Computed values

According to rev-vdW-DF2//r²SCAN+rVV10, diethylzinc adsorbed on bare TiN(100) (1.16 nm² cell) (remark: not checked against measurements) has an adsorption energy for molecular (undissociated) adsorption, negative if favourable of -0.91 eV.

At the r²SCAN+rVV10 level, (1,3-cyclohexadiene)(p-cymene)ruthenium adsorbed on a full inhibitor layer of acetic acid (bound by AcOH + OH* → C2H3O2* + H2O; 0.7 per nm²) on SiOCH, modeled as methylated amorphous SiO₂ with 2.8 Si-CH₃ and 1.4 OH per nm² (1.45 nm² cell) (remark: one patch of a glass that a learned potential made; the slab may have a lower form) shows an interatomic distance of the closest molecule–surface hydrogen–hydrogen pair of 2.02 angstrom, a vertical position of the precursor's Ru atom relative to the topmost non-hydrogen atom of the unperturbed layer, positive above of 1.5 angstrom and a Bader charge of the adsorbate of 0.02 e.

At the transition-state theory with Eckart tunneling on PBE0-D3(BJ)//ωB97X-D3(BJ) level, the gas-phase reaction HfCpCl3 + C6H5OH → Hf(OC6H5)Cl3 + CpH (second reactant: a molecular model of a phenolic hydroxyl; surface modeled: an oxidised carbon mask, or a resist) (remark: not checked against measurements) shows a log10 of the bimolecular rate constant in cm³/(molecule·s) at 100 °C (high-pressure limit) of -25.9, a log10 of the bimolecular rate constant in cm³/(molecule·s) at 200 °C (high-pressure limit) of -23.9, a log10 of the bimolecular rate constant in cm³/(molecule·s) at 300 °C (high-pressure limit) of -22.5 and a log10 of the bimolecular rate constant in cm³/(molecule·s) at 400 °C (high-pressure limit) of -21.5.

At the B2GP-PLYP-D3(BJ)//ωB97X-D3(BJ) level, gaseous SnMeI (name: iodo(methyl)tin) (remark: not checked against measurements) shows a vertical ionisation energy (VIE) of 8.40 eV, an adiabatic ionization energy (AIE) of 8.22 eV and an adiabatic EA of 1.33 eV.

According to LAK on r²SCAN geometries, an O atom (of a hydroxyl; neighbours In at 2.08 Å (which has 5 O), In at 2.20 Å (6 O), In at 2.58 Å (7 O); H at 0.990 Å; 0.99 Å from the defect) at interstitial H (charge -1; as a hydroxyl; nearest metals In at 2.6 Å, In at 2.7 Å, In at 2.7 Å, In at 2.8 Å and In at 2.9 Å) in amorphous phase of In-Ga-Zn-O with 10:1:1 cation stoichiometry (remark: such values missed their lab check; a learned potential made the glass; it may ionize in a larger cell; metals trap two of the electrons, and in HSE06 such forms are almost never as stable as charge +1) has a ¹⁷O quadrupolar coupling constant C_Q of -5.07 MHz and an asymmetry parameter of the nuclear quadrupole interaction of 0.61.

At the r²SCAN-D4/SMD//B3LYP-D4 level, the reaction of Si(CH₃)₂(NH₂)–NHSiH₃ (model compound for SiCN) with HF and the H₃O⁺ ion that cleaves the Si–N linkage in water (3 further explicit waters, etchant at 1 mol/L, its parts already together, associative path) (remark: this method missed its lab check; ωB97M-V's Si-N barriers are far below those from measured etch rates) shows an activation free energy at 25 °C (largest rise from the reactants or any earlier minimum) of 23.9 kJ/mol and a log10 k (Eyring, per bond, k in s⁻¹, 25 °C, 1 M preassociated etchant) of 8.6.

At the rev-vdW-DF2 level, the reaction SiClN(C(CH3)(NCH3))(CH3)* → Me-amd* + SiCl* on Co/Si-terminated CoSi(100) (Me-amd: N,N'-dimethylacetamidinate) (remark: not checked against measurements) shows a surface reaction energy ΔE, each adsorbate in its own cell of -0.33 eV.

According to r²SCAN+rVV10 on r²SCAN geometries, an added Sc atom in a-SiO₂ (mean over cells' lowest sites) (remark: not checked against measurements; a learned potential made the glass) has a triple donor level (+3/+2) above Ev of 1.72 eV, a double donor level (+2/+1) above Ev of 2.19 eV and a donor level (+1/0) above Ev of 4.48 eV.

According to HSE06 ΔSCF on r²SCAN+rVV10 geometries, a Br atom (bonded to Hf, and to Hf of the surface; one of 3 alike) of intact adsorbed HfBr4 on hydroxylated monoclinic HfO2(-111), with 2.3 terminal OH and 2.3 bridging OH per nm² (coverage 0.76 per nm²) (remark: its lab check passed, but had no case like this; at best metastable, as a reacted form is lower; a bond of the surface opens) has an EB(Br 3d5/2) (adsorbate-free surface E_vac = 0, calibrated to one experimental line) of 73.95 eV.

At the scalar-relativistic r²SCAN level, the isolated neutral Na–Na diatomic system (lowest electronic state found, classical scattering by the repulsive part of the potential, by centre-of-mass energy) (remark: not checked against measurements) shows a cross section for momentum transfer at an energy of 100 eV of 2.30 Å², a cross section for momentum transfer at an energy of 300 eV of 1.17 Å², a cross section for momentum transfer at an energy of 1000 eV of 0.467 Å² and a cross section for momentum transfer at an energy of 3000 eV of 0.186 Å².

At the r2SCAN meta-GGA level, an H atom (of a hydroxyl; nearest O at 0.989 and 1.71 Å; its O has Ga at 2.01 Å (which has 5 O), Ga at 2.12 Å (6 O), In at 2.26 Å (5 O)) at interstitial H (charge +1; as a hydroxyl; nearest metals Ga at 2.4 Å, Ga at 2.5 Å, Ga at 2.6 Å, Ga at 2.6 Å and In at 2.7 Å) in amorphous phase of In-Ga-Zn-O with 1:4:1 cation stoichiometry (remark: such values missed their lab check, which had only other elements; a learned potential made the glass) shows a ²H quadrupole coupling constant C_Q of 0.219 MHz and an asymmetry parameter of the nuclear quadrupole interaction of 0.06.

At the RPBE//rev-vdW-DF2 level, Mo(HCl)(NH2)Cl4 adsorbed on Mo/N-terminated β-Mo2N(001) (remark: the same calculation in rev-vdW-DF2 missed its lab check; some starts fell apart, so it may be short-lived) shows a formation energy referenced to solid Mo and gas-phase HCl, NH₃ and H₂ of -1.93 eV.

According to HSE06 hybrid DFT, Ga on P's site in zinc-blende InP [F-43m] (net spin 0 μB at charge +4 and 1 μB at charge +3, in a metastable form at charge +3) (remark: it has rearranged away from the named sites; one charge is never the lowest (negative U); such barriers missed their lab check, and real ones can be far lower) has a classical hole capture barrier at charge +3 from the configuration coordinate diagram of 0.00 eV and a ΔEb for h⁺ capture (Marcus), initial charge state +3 of 0.01 eV.

At the HSE06 + Boltzmann transport with a constant mean free path level, Nb₅Ni₄P₄ [I4/m] (r2SCAN structure) (remark: the same calculation in r2SCAN missed its lab check; a component's sign depends on the scattering that is assumed) shows a normal Hall coefficient at 295 K (low field along a, negative for n-type conduction) of 2.40 ×10⁻¹⁰ m³/C, a low-field ordinary Hall coefficient RH at 295 K for B ∥ c of 4.10 ×10⁻¹⁰ m³/C and a direction-averaged ordinary low-field Hall coefficient RH at 295 K (negative for electrons) of 2.96 ×10⁻¹⁰ m³/C.

At the DD-PBE0 on HSE06 geometries level, substitutional cobalt in Si (charge -2, spin 3/2, about Td symmetry) (remark: sensitive to the k-mesh) shows a total spin population on the Co atoms of 1.94 electrons and a total spin population on the Si atoms of 1.06 electrons.

At the r²SCAN+rVV10//rev-vdW-DF2 level, cyclo-CH₂CH₂CH₂CH₂CH₂CH₂CHCH adsorbed on Pt(111) (remark: the same calculation in rev-vdW-DF2 missed its lab check) shows a binding energy to the surface (negative if bound) of -2.17 eV and an energy of formation from CH₄(g) and H₂(g) of 5.56 eV.

At the DFT-LDA level, Mg-doped anatase TiO₂ with 1 Mg substituting for Ti and 1 oxygen vacancy per 8 formula units (lowest arrangement found, stress-free, space group Cm, the ideal anatase cell's axes a ≤ b, single domain at 0 K and fixed strain) (remark: the same calculation in r2SCAN+rVV10 missed its lab check; the anatase cell is probably only metastable; the cell is polar, so this may be a frozen ferroelectric's response) shows a static relative permittivity εr (lowest principal value) of 19.1, a middle eigenvalue of the static dielectric tensor of 35.0 and a maximum static dielectric eigenvalue ε_max of 77.0.

According to HSE06 hybrid DFT, Au on W's site in 2H-WS2 [P63/mmc] (remark: spin-orbit coupling matters here, and is left out; less sure for a partly filled d or f shell; a charge may not be stable; a lower state may be missing) has a double acceptor level (−1/−2) above Ev of 1.52 eV and a double acceptor level (−1/−2) below Ec of 0.07 eV.

At the scalar-relativistic Hartree-Fock level, a pair of neutral Cl and K atoms in vacuum (lowest electronic state found, classical scattering by the repulsive part of the potential, by centre-of-mass energy) (remark: not checked against measurements) shows a cross section for momentum transfer at an energy of 100 eV of 3.65 Å², a cross section for momentum transfer at an energy of 300 eV of 2.05 Å², a cross section for momentum transfer at an energy of 1000 eV of 0.890 Å² and a cross section for momentum transfer at an energy of 3000 eV of 0.383 Å².

According to HSE06 hybrid DFT, OH_Se in free-standing monolayer 1T-PtSe₂ (remark: such sites, shapes and spins missed their lab check) has a M_tot (spin only, q = +1) of 0.0 Bohr magnetons, a M_tot (spin only, q = 0) of 1 Bohr magnetons and a M_tot (spin only, q = -1) of 0.0 Bohr magnetons.

At the CCSD(T)//ωB97X-D3(BJ) level, the gas-phase ion-pair formation e⁻ + BuPO3H2 → CH3CH2CH2CH2PO2OH⁺ (rearranged) + H⁻ + e⁻ (parent molecule: butylphosphonic acid) (remark: not checked against measurements) shows a thermodynamic energy threshold E_thr at 0 K of 11.54 eV.

According to DFT (PBEsol), the band of the Ga-O stretch of OH bonded to Ga (mixed with the torsion of OH bonded to Ga; motion of the slab's own bonds; 10 modes per cell) on (3 OH + H₂O)/GaN(0001) with one adsorbate atop every surface Ga (1.0 nm² cell) (remark: not checked against measurements; the slab has an unscreened polarization field) has an infrared intensity per cell for polarization perpendicular to the surface of 140 km/mol.

At the r²SCAN+rVV10 level, the reaction H2O(g) → OH* + H* (dissociative adsorption; OH goes to the In atom and H to the N atom) at two bonded surface atoms (bare In and bare N) on clean InN (101̄0) (1.61 nm² cell) (remark: this method missed its lab check on barriers; no saddle was found; the barrier from the intact adsorbed state is unknown) shows an Ea from the start of the path of 0.00 eV.

According to rev-vdW-DF2//r²SCAN+rVV10, the reaction Ru(EtCp)(dmpd) → C14H19Ru* + H* (by C-H scission; Ru(EtCp)(dmpd) = (2,4-dimethylpentadienyl)(ethylcyclopentadienyl)ruthenium) at a full inhibitor layer of butylphosphonic acid (bound by BuPO3H2 → PC4H10O3* + ½ H2; 5.7 per nm²), less one molecule per cell, on bare Ru(0001) (1.57 nm² cell) (remark: not checked against measurements; a product has no bond to the surface, and might desorb; the reference layer relaxed to a lower form) has a ΔE, separated reactants → adsorbed products of 0.69 eV.